Simulation summary

Crystal, System, Theory, Remark, "Energy required for removal at the least strongly held site found, any ligands being taken from the surface [eV]"
"Si₀.₅Ge₀.₅(100)-(2×1) surface with one H on each dimer atom, after Br has replaced 6.5 H per nm²", "removal of one surface atom as SiBr(g), 1.23 nm² supercell", r2SCAN+rVV10, not checked against measurements; an upper bound; one random arrangement of the alloy, 5.53